Simulation summary

## bare Mo(110), surface Mo atom (bonded to 10 Mo, and to O of the adsorbate; 0.1 Å above the adsorbate-free surface's top heavy atom) beside intact adsorbed SiMe3(OMe), coverage 0.89 per nm²
r²SCAN on r²SCAN+rVV10 geometries results
atoms-in-molecules (AIM) charge on Mo in the ground state: 0.17 e
Bader charge on Mo in the core-hole state, including the charge of the hole: -0.25 e